Formula, System, Theory, Remark, Result
gaseous Mg(NEtMe)(OH)⁻, "doublet, anion of: (ethylmethylamido)(hydroxo)magnesium", ωB97X-D3(BJ), -, zero-point energy EZP 3.292 eV
gaseous GaMe(iBu)⁺, "singlet, cation of: isobutyl(methyl)gallium", ωB97X-D3(BJ), -, zero-point energy EZP 4.305 eV
gaseous Ge(OH)(OiPr)⁺, "doublet, cation of: hydroxo(isopropoxo)germanium", ωB97X-D3(BJ), -, zero-point energy EZP 3.036 eV
gaseous pyridine, -, ωB97X-D3(BJ), -, zero-point energy EZP 2.439 eV
gaseous YH(NHMe)2, name: hydridobis(methylamido)yttrium, ωB97X-D3(BJ), -, zero-point energy EZP 3.020 eV
gaseous PH(OMe)⁺, "singlet, cation of: hydrido(methoxo)phosphorus", ωB97X-D3(BJ), -, zero-point energy EZP 1.406 eV; harmonic wavenumber of the lowest-frequency vibration 163 cm⁻¹; highest harmonic vibrational frequency 3227 cm⁻¹
gaseous Nb(NtBu)(NEt2)2, name: (tert-butylimido)bis(diethylamido)niobium, ωB97X-D3(BJ), -, zero-point energy EZP 11.059 eV
gaseous Ga(GeH3)Cl2, name: dichloro(germyl)gallium, ωB97X-D3(BJ), -, zero-point energy EZP 0.718 eV; harmonic wavenumber of the lowest-frequency vibration 28 cm⁻¹; highest harmonic vibrational frequency 2206 cm⁻¹
gaseous AlH(OMe)2⁺, "doublet, cation of: hydridodimethoxoaluminium", ωB97X-D3(BJ), -, zero-point energy EZP 2.397 eV
gaseous InBr3(NHMe2), name: tribromo(dimethylamine)indium, ωB97X-D3(BJ), -, zero-point energy EZP 2.691 eV
gaseous SeOCl⁻, "triplet, anion of: chlorooxoselenium", ωB97X-D3(BJ), a ground state's spin is unsure, zero-point energy EZP 0.074 eV
gaseous pyrazine, -, ωB97X-D3(BJ), -, zero-point energy EZP 2.113 eV
gaseous CuCp(py), name: (cyclopentadienyl)(pyridine)copper, ωB97X-D3(BJ), -, zero-point energy EZP 4.751 eV
gaseous LaCp3⁺, "doublet, cation of: tris(cyclopentadienyl)lanthanum", ωB97X-D3(BJ), -, zero-point energy EZP 6.848 eV
gaseous MoCl5, name: molybdenum pentachloride, ωB97X-D3(BJ), -, zero-point energy EZP 0.192 eV; harmonic wavenumber of the lowest-frequency vibration 29 cm⁻¹; highest harmonic vibrational frequency 474 cm⁻¹
gaseous GaBr2I⁻, "doublet, anion of: dibromoiodogallium", ωB97X-D3(BJ), -, zero-point energy EZP 0.057 eV
gaseous BF, name: boron monofluoride, ωB97X-D3(BJ), -, zero-point energy EZP 0.087 eV; harmonic vibrational wavenumber 1410 cm⁻¹
gaseous MoCp2F⁺, "singlet, cation of: bis(cyclopentadienyl)fluoromolybdenum", ωB97X-D3(BJ), -, zero-point energy EZP 4.766 eV
gaseous Ni(MeCp)H, name: hydrido(methylcyclopentadienyl)nickel, ωB97X-D3(BJ), -, zero-point energy EZP 3.210 eV
gaseous MoCp(CO)⁻, "quintet, anion of: carbonyl(cyclopentadienyl)molybdenum", ωB97X-D3(BJ), a ground state's spin is unsure, zero-point energy EZP 2.463 eV
gaseous GaH2(OtBu)⁻, "doublet, anion of: (tert-butoxo)dihydridogallium", ωB97X-D3(BJ), -, zero-point energy EZP 3.733 eV
gaseous HfMe2⁻, "doublet, anion of: dimethylhafnium", ωB97X-D3(BJ), -, zero-point energy EZP 1.765 eV
gaseous PtH2⁺, "doublet, cation of: platinum dihydride", ωB97X-D3(BJ), -, zero-point energy EZP 0.354 eV
gaseous P(vinyl)⁻, "doublet, rearranged, anion of: vinylphosphorus", ωB97X-D3(BJ), -, zero-point energy EZP 1.104 eV; harmonic wavenumber of the lowest-frequency vibration 334 cm⁻¹; highest harmonic vibrational frequency 3192 cm⁻¹